DFT results

Task: estimate the MVS result for a neutral oxygen-site vacancy (V<sub>O</sub>) in BaOsTeO<sub>6</sub> (space group P312, no. 149) (27 atoms per supercell).
Answer: total magnetic moment per cell 4 μB and maximum site-projected spin moment 1.864 μB